First-principles data

* formation of gas-phase VF$_{5}$ from crystalline VF$_{5}$, chain structure, space group Pnma, 8 formula units per primitive cell: r²SCAN+rVV10//rev-vdW-DF2 (remark: the same calculation in rev-vdW-DF2 missed its lab check on differences between like compounds) Δ$_{sub}$H at 298 K 60.9 kJ/mol